Task: estimate the HISS result for In on Hf's site near the interface of amorphous HfO2 on amorphous InGa3Zn2O8 (1.5 Å into the amorphous HfO2 from interface 1, at a site bonded to 5 O) (remark: one site in one model; the same calculation in HSE06 missed its lab check).
Answer: transition level above valence band of amorphous InGa3Zn2O8 (0/-1) 1.11 eV